Computed values

Calculations on a neutral H interstitial in MgHfB4 [Pmmm] (24-atom cell, from the pure elements) with PW91 (remark: doubtful: it includes the strain energy of another functional's geometry) yield a formation energy of 1.1 eV.

With PET-OMAD-S (machine-learned potential), we obtain for the neutral Te self-interstitial in ordered HfS0.5Se0.5Te [Cm, #8] (36-atom cell, from the pure elements) (remark: doubtful: it includes the strain energy of another functional's geometry) a formation energy of 2.0 eV.

With PBEsol, we obtain for a neutral O vacancy in spinel ZnGa2O4 [Fd-3m] (28-atom cell, from the pure elements) a formation energy of 5.0 eV.

With MACE-MPA-0 (machine-learned potential), we obtain for a neutral vacant N site in zinc-blende GaN [F-43m, #216] (32-atom cell, N-rich) a formation energy of 3.4 eV.

With PBE, we obtain for a neutral Bi vacancy in KBi2 [Fd-3m] (24-atom cell, Bi-rich) (remark: doubtful: the k-mesh, or the interpolation on it, may be too coarse) a formation energy of 0.9 eV.

Calculations on a neutral vacant O site (site 2 of 2) in GaAlO3 [R32, #155] (40-atom cell, from the pure elements) with SevenNet-l3i5 (machine-learned potential) yield a formation energy of 5.1 eV.

Calculations on a neutral vacant W site (next to 10 Si) in ordered WGe0.5Si1.5 [Cmmm, #65] (24-atom cell, from the pure elements) with PET-MAD-S 1.6 (machine-learned potential) yield a formation energy of 3.8 eV.

Calculations on the neutral As self-interstitial in ordered Ga0.5Al0.5P0.75As0.25 [Pm, #6] (32-atom cell, from the pure elements) with PET-OMAD-S (machine-learned potential) yield a formation energy of 3.4 eV.

Calculations on a neutral W-on-Al antisite (site 4 of 5) in WMoAl10 [P312] (36-atom cell, from the pure elements) with PET-MAD-S 1.6 (machine-learned potential) yield a formation energy of 0.9 eV.

Calculations on a neutral Ge-on-Si antisite (next to 5 Ge, 4 Mo and 1 W) in WMoGe2Si2 [P4mm] (24-atom cell, from the pure elements) with PBEsol yield a formation energy of 0.5 eV.

With PET-OMat-S (machine-learned potential), we obtain for a neutral vacant Sb site in ScGe2SbTe5 [P3m1, #156] (36-atom cell, from the pure elements) (remark: doubtful: it includes the strain energy of another functional's geometry) a formation energy of 0.8 eV.

Calculations on a neutral vacant Al site (site 2 of 3) in ordered Ga0.5Al0.5P [P3m1, #156] (36-atom cell, from the pure elements) with rSCAN (remark: doubtful: it includes the strain energy of another functional's geometry) yield a formation energy of 5.6 eV.

Calculations on neutral Nb on the W site in NbWAlC [P-6m2, #187] (32-atom cell, from the pure elements) with SCAN (remark: doubtful: it includes the strain energy of another functional's geometry) yield a formation energy of -1.4 eV.

With rev-vdW-DF2, we obtain for a neutral Al vacancy (site 3 of 5) in NbMoAl10 [P312] (36-atom cell, from the pure elements) (remark: doubtful: it includes the strain energy of another functional's geometry) a formation energy of 1.8 eV.

With LDA, we obtain for a neutral vacant P site in skutterudite-type NiP3 (32-atom cell, Ni-rich) (remark: doubtful: it includes the strain energy of another functional's geometry) a formation energy of 1.5 eV.

Calculations on neutral interstitial F in Sn5Si7 [P3m1, #156] (36-atom cell, Sn-rich) with SevenNet-l3i5 (machine-learned potential) yield a formation energy of -2.5 eV.

With LDA, we obtain for neutral S on the Mo site (site 4 of 4) in ordered MoS1.5Te0.25Se0.25 [Cm, #8] (24-atom cell, from the pure elements) a formation energy of 4.6 eV.

With PBEsol, we obtain for a neutral Pt-on-Cu antisite in PtCuAl4 [P4/mmm] (24-atom cell, from the pure elements) a formation energy of -2.1 eV.

Calculations on neutral Ga on the Mo site in A15 Mo3Ga (32-atom cell, Ga-rich) with PBEsol yield a formation energy of 1.1 eV.

With LDA, we obtain for a neutral vacant Sb site (next to 2 Ga and 2 In) in ordered In0.25Ga0.75Sb0.75As0.25 [Amm2, #38] (32-atom cell, from the pure elements) (remark: doubtful: it includes the strain energy of another functional's geometry) a formation energy of 1.9 eV.

With PBEsol, we obtain for a neutral Al-on-In antisite in In2GaAl2P5 [Cm] (30-atom cell, from the pure elements) a formation energy of -0.7 eV.

Calculations on a neutral Al vacancy in ScAlN2 [R-3m] (28-atom cell, from the pure elements) with MACE-MPA-0 (machine-learned potential) yield a formation energy of 6.1 eV.

Calculations on a neutral vacant Br site in ordered Na3OBr0.5Cl0.5 [Fm-3m, #225] (40-atom cell, from the pure elements) with SevenNet-0 (machine-learned potential) yield a formation energy of 3.2 eV.

Calculations on a neutral vacant Bi site in InGaAsBi [Pmm2, #25] (under +2.4% of biaxial strain in the (100) plane ({100} on the underlying tetragonal axes), 32-atom cell, from the pure elements) with RPBE (remark: doubtful: it includes the strain energy of another functional's geometry) yield a formation energy of 0.9 eV.